[HSE06] Bi2Sr4O (I4mm, tetragonal): calculated Eg^dir = 1.60 eV, calculated fundamental gap including spin–orbit effects = 0.89 eV